Crystal; Case; Method; Remark; Isotropic hyperfine parameter a for In-115 [MHz]; ¹¹⁵In hyperfine coupling tensor principal component (smallest in magnitude) [MHz]; Intermediate-magnitude principal value of the ¹¹⁵In hyperfine tensor [MHz]; ¹¹⁵In hyperfine interaction along the principal axis of strongest coupling [MHz]
amorphous InGaZnO4 cooled from the melt at 270 K/ps; "In atom (neighbours O at 2.09, 2.12, 2.12, 2.22, 2.22 and 2.34 Å; nearest metal Ga at 3.13 Å; 4.75 Å from the defect) at an O vacancy (charge +1; the missing O was bonded to 1 In, 1 Ga and 1 Zn; nearest metals Zn at 1.7 Å, Ga at 2.1 Å, In at 2.5 Å, Ga at 3.2 Å and Ga at 3.5 Å)"; HSE06 on r2SCAN geometries; "not checked against measurements; a learned potential made the glass; this method's Ga and In couplings were 30 to 70% too small in two measured radicals; the isotropic part lacks core polarization; this form is never the stable one in HSE06"; 61.0; 57.5; 57.9; 67.5